{"formula": "BaZn2Si", "sg": "P63/mmc", "case": "constrained to the BaLi2Si lattice", "xc": "HSE06", "DOS within ~0.2 eV of E_F [states/eV per atom]": 0.296}
{"formula": "TiSe2", "sg": "R-3m", "xc": "vdW-DF2", "DOS within ~0.2 eV of E_F [states/eV per atom]": 0.307, "average electron speed at the Fermi level [10⁵ m/s]": 2.682, "VRH shear modulus G [GPa]": 12.03, "E_Hill [GPa]": 31.67, "elastic tensor component C11 [GPa]": 93.06, "elastic tensor component C12 [GPa]": 22.70}
{"formula": "Fe2GaSi", "sg": "P4/mmm", "xc": "PBEsol", "DOS within ~0.2 eV of E_F [states/eV per atom]": 0.914, "average electron speed at the Fermi level [10⁵ m/s]": 2.618, "spin polarization P close to the Fermi level [%]": -13.77, "VRH shear modulus G [GPa]": 121.7, "E_Hill [GPa]": 310.5, "elastic tensor component C11 [GPa]": 367.5}
{"formula": "Li3Tl", "sg": "Fm-3m", "xc": "WC", "DOS within ~0.2 eV of E_F [states/eV per atom]": 0.381, "average electron speed at the Fermi level [10⁵ m/s]": 8.717, "VRH shear modulus G [GPa]": 16.30, "E_Hill [GPa]": 40.66, "elastic tensor component C11 [GPa]": 34.94, "elastic tensor component C12 [GPa]": 22.72}
{"formula": "Nb5MoCo4", "sg": "P4/mmm", "case": "ε_biax = -1.5% in the (001) plane", "xc": "LDA", "DOS within ~0.2 eV of E_F [states/eV per atom]": 1.201}
{"formula": "CoSn2", "sg": "I4/mcm", "case": "+1.6% biaxial strain in the (100) plane, other dimensions held", "xc": "vdW-DF2", "DOS within ~0.2 eV of E_F [states/eV per atom]": 0.767, "E_strained − E_unstrained [meV per atom]": 5.099, "average in-plane stress (σ_xx + σ_yy)/2 (tensile > 0) [GPa]": 2.251}
{"formula": "CsCuCoS2", "sg": "I-4m2", "xc": "r2SCAN", "DOS within ~0.2 eV of E_F [states/eV per atom]": 0.624, "spin polarization P close to the Fermi level [%]": -99.65, "max. atomic spin moment m_s [Bohr magnetons]": 2.217}
{"formula": "Ti2ReSe2Te4", "sg": "P3m1", "xc": "PBEsol", "DOS within ~0.2 eV of E_F [states/eV per atom]": 0.659, "spin polarization P close to the Fermi level [%]": 18.33, "max. atomic spin moment m_s [Bohr magnetons]": 0.268}
{"formula": "CaLiGa3", "sg": "I-4m2", "case": "ε_[100] = -1.5%, uniaxial", "xc": "OFR2", "DOS within ~0.2 eV of E_F [states/eV per atom]": 0.357}
{"formula": "NbMoSe4", "sg": "Cmm2", "xc": "rev-vdW-DF2", "DOS within ~0.2 eV of E_F [states/eV per atom]": 0.624}
{"formula": "PdCuSn4", "sg": "P4/mmm", "xc": "HSE06", "DOS within ~0.2 eV of E_F [states/eV per atom]": 0.329}
{"formula": "TiPt2Al", "sg": "Fm-3m", "xc": "BEEF-vdW", "DOS within ~0.2 eV of E_F [states/eV per atom]": 0.859, "average electron speed at the Fermi level [10⁵ m/s]": 3.766}